Calculated properties

## rutile magnesium fluoride (P4_2/mnm, tetragonal), carbon interstitial
r2SCAN results
remark: the guest may have taken a host atom's site
nearest-neighbor C-Mg distance (charge state -3): 2.10 Å